Calculated properties

TiSnO4 (space group Pmma)
functional: r²SCAN+U
net magnetic moment μ: 0.00 μB per atom

Lu15MgTi7TaO40 (space group P1)
functional: r²SCANh
net magnetic moment μ: 0.00 μB per atom

Sc3As2Te (space group I4/mmm)
functional: DFT (r2SCAN)
net magnetic moment μ: 0.00 μB per atom

Pd7Sc2Nb12Mo8Se8S32 (space group R3m)
functional: DFT (r2SCAN)
net magnetic moment μ: 0.00 μB per atom

La2GaAlO6 (space group R-3)
functional: PBE0
net magnetic moment μ: 0.00 μB per atom

In2Rh2O7 (space group Fd-3m)
functional: DFT (r2SCAN)
net magnetic moment μ: 0.18 μB per atom

TiNbAl2 (space group Cmmm)
functional: DFT (r2SCAN)
net magnetic moment μ: 0.00 μB per atom

cesium hexafluoroniobate(V) (space group R-3)
functional: DFT (r2SCAN)
net magnetic moment μ: 0.00 μB per atom

Sc13Ge16 (space group Cmcm)
functional: DFT (r2SCAN)
net magnetic moment μ: 0.00 μB per atom

Cs2NdCl5 (space group Pnma)
functional: r²SCAN+rVV10
remark: 4f moments left out
net magnetic moment μ: 0.00 μB per atom

Ca4PtO6 (space group R-3c)
functional: DFT (r2SCAN)
net magnetic moment μ: 0.00 μB per atom

NbOsSb (space group Pnma)
functional: DFT (r2SCAN)
net magnetic moment μ: 0.00 μB per atom

Zn2GaS3I (space group Pnma)
functional: HSE06+D3
net magnetic moment μ: 0.00 μB per atom

RaAcS2 (space group R-3m)
functional: DFT-PBEsol
net magnetic moment μ: 0.00 μB per atom

KCo4Al2As2 (space group P4/mmm)
functional: DFT (r2SCAN)
net magnetic moment μ: 0.00 μB per atom

Rb5Ti8O18 (space group Pm)
functional: DFT (r2SCAN)
remark: the magnetic order is undecided
net magnetic moment μ: 0.01 μB per atom

Bi6Zn2Te4Se2S5 (space group P3m1)
functional: r²SCAN+rVV10
net magnetic moment μ: 0.00 μB per atom

BaBeGeO4 (space group P31c)
functional: DFT (r2SCAN)
net magnetic moment μ: 0.00 μB per atom

YB3O6 (space group P-1)
functional: r²SCAN+rVV10
net magnetic moment μ: 0.00 μB per atom

Li2MgCl4 (space group Fd-3m)
functional: r²SCAN+rVV10
net magnetic moment μ: 0.00 μB per atom

NaBe2BO4 (space group I-42m)
functional: DFT (r2SCAN)
net magnetic moment μ: 0.00 μB per atom

LaBiNiGeO6 (space group R3)
functional: r²SCAN+U
net magnetic moment μ: 0.00 μB per atom

KY3Si4 (space group Pmmn)
functional: DFT (r2SCAN)
net magnetic moment μ: 0.00 μB per atom

elemental iron (space group Fmmm)
functional: DFT (r2SCAN)
net magnetic moment μ: 2.68 μB per atom
measured: Fe (phase not stated): saturation moment per atom = 2.22 μB (bulk crystalline)

NiCo3Sn6Te6 (space group R-3)
functional: DFT (r2SCAN)
net magnetic moment μ: 0.06 μB per atom

WNi6Ge (space group P4/mmm)
functional: DFT (r2SCAN)
net magnetic moment μ: 0.00 μB per atom

LaNd2Ir (space group Pnma)
functional: DFT (r2SCAN)
remark: 4f moments left out
net magnetic moment μ: 0.13 μB per atom

HgMoO4 (space group I41/a)
functional: r²SCAN+U
net magnetic moment μ: 0.00 μB per atom

Al3CrO6 (space group R3)
functional: r²SCAN+U
net magnetic moment μ: 0.00 μB per atom

CaMgC3 (space group P21/m)
functional: r²SCAN+rVV10
net magnetic moment μ: 0.00 μB per atom

Rb3NaMg6Sn2O12 (space group C2/m)
functional: r²SCAN+rVV10
net magnetic moment μ: 0.00 μB per atom

Mn8Fe6Si4Bi5 (space group Cmmm)
functional: DFT (r2SCAN)
net magnetic moment μ: 1.76 μB per atom